Simulation summary

crystal  space group  case  theory  remark  result
Cl6 Cs1 Mg1 Tl1  #149  (11-20)-oriented surface, slab thickness = 6.6 Å  LDA  doubtful: it includes the strain energy of another functional's geometry  specific surface energy 0.23 J/m2
Mo3 Nb1  #123  neutral niobium vacancy defect (Vac_Nb), 32-atom supercell  r2SCAN  -  electronic density of states near the Fermi level (within about 0.4 eV) 0.655 states/eV per atom
BaLaAu4  I-4m2  (100) surface, 4.2 Å film  r2SCAN  -  vacuum work function 3.24 eV
Al1 Cu1 Pt1  #164  -  r2SCAN+SOC  doubtful: it includes the strain energy of another functional's geometry  formation energy from the elements -0.65 eV/atom
Au6 Pd7 Sn3  #123  neutral tin vacancy defect (Vac_Sn) (next to 4 Au and 8 Pd), 32-atom supercell  r2SCAN  -  electronic density of states near the Fermi level (within about 0.4 eV) 0.325 states/eV per atom
Co5 Pd1 Pt2  #139  -  r2SCAN+rVV10  -  electronic density of states near the Fermi level (within about 0.4 eV) 0.821 states/eV per atom; spin polarisation of the electronic states near the Fermi level -70.31 %; maximum spin magnetic moment on a single atom 2.171 μB
Cu5 La4 Y1  #123  (110)-oriented surface, slab thickness = 10.0 Å  PET-OMat-S (machine-learned potential)  -  specific surface energy 0.64 J/m2
scheelite-type scandium vanadate  #88  tungsten at the vanadium position (W_V), on 1 of 8 sublattice sites  PBEsol+U  -  net spin magnetization integrated over the cell 0.999 μB; maximum spin magnetic moment on a single atom 0.953 μB